Computed values

Compound & Space group & System & Theory & Remark & Result \\
\hline
orthorhombic Ni$_2$Si & Pnma & La diffusion via vacancies, Ni sublattice, paired with V_Ni, lattice parameters b < a < c, rich limits at the elemental references or the onset of spontaneous vacancy formation, other compounds not considered & PBEsol on r2SCAN geometries & the same calculation in r2SCAN missed its lab check; the whole cell distorts, so it may depend on the cell's size; diffusion in real samples may be far faster & Q with thermal equilibrium vacancies (Ni-rich limit) 2.10 eV; Q with thermal equilibrium vacancies (Si-rich limit) 1.17 eV \\
a-In-Zn-O (cation ratio In:Zn = 1:5) & - & Zn atom (bonded to 5 O at 1.95 to 2.33 Å), undefected host, quenched structure no. 6 & HSE06 on r2SCAN geometries & such values missed their lab check; a learned potential made the glass & C_Q(⁶⁷Zn) -16.4 MHz \\
(110)-oriented SrTiO$_3$/CaTiO$_3$ perovskite superlattice & - & 3 and 1 cation planes in turn, stress-free, space group Pnc2, pseudocubic axes a ≤ b, single domain at 0 K and fixed strain & DFT (LDA) & the same calculation in r2SCAN+rVV10 missed its lab check; the cell is polar, so this may be a frozen ferroelectric's response; omits the quantum motion that keeps real SrTiO3 non-polar & static relative permittivity ε$_r$ (lowest principal value) 105; principal static dielectric constant ε$_2$ (ε$_1$ ≤ ε$_2$ ≤ ε$_3$) 227; largest principal static dielectric constant 272 \\
amorphous In-Ga-Zn-O (In:Ga:Zn = 2:1:3) & - & O atom (bonded to 2 In and 2 Zn; 3.49 Å from the defect) at an O vacancy (charge 0; the missing O was bonded to 2 In, 1 Ga and 1 Zn; nearest metals In at 2.3 Å, In at 2.4 Å, Zn at 2.5 Å, Ga at 3.0 Å and Zn at 3.2 Å) & HSE06 on r2SCAN geometries & such values missed their lab check; a learned potential made the glass & ¹⁷O NMR quadrupolar coupling parameter C_Q -2.81 MHz \\